Computed values

Within hybrid DFT (HSE06), SrYAgS3 (space group Cmcm) is found to have a computed band gap of 2.7 eV.
NaCeO5As (space group C2/c) was studied in r²SCAN with spin–orbit coupling, where its Eg (r2SCAN+SOC) equals 2.22 eV.